Calculated properties

Q: What does r2SCAN meta-GGA give for an In atom (neighbours O at 2.09, 2.12, 2.15, 2.20 and 2.32 Å; nearest metal Zn at 2.86 Å; 3.5 Å from the defect) at interstitial H (charge +1; as a hydroxyl; nearest metals Zn at 2.3 Å, Zn at 2.5 Å, Zn at 2.5 Å, In at 2.6 Å and In at 2.7 Å) in amorphous InGaZnO_x (In/Ga/Zn molar ratio 3/1/2) (remark: such values missed their lab check, which had only other elements; a learned potential made the glass)?
A: The ¹¹⁵In quadrupolar coupling constant C_Q is -168 MHz and the asymmetry parameter of the nuclear quadrupole interaction is 0.20.